First-principles data

InSbF6 [C2/m] was studied in r²SCAN, where its lattice parameter along the a axis equals 10.03 Å, its length of lattice vector b equals 6.041 Å, its c lattice constant equals 5.791 Å, its mass per unit volume equals 4.054 g cm⁻³, its ⟨d_NN⟩ equals 2.096 Å and its ∠(a, c) of the conventional cell equals 125.1 deg.
AgPdSrBa [Amm2, #38] ((001) biaxial strain, ε = -2%) was studied in MS1, where its density of states N(E) averaged over approximately E_F ± 0.2 eV equals 0.495 states/eV per atom, its average band velocity magnitude at E_F equals 5.175 10⁵ m/s, its energy difference ΔE with respect to the unstrained lattice equals 4.264 meV/atom and its ⟨σ_∥⟩ (tension positive) equals -1.047 GPa.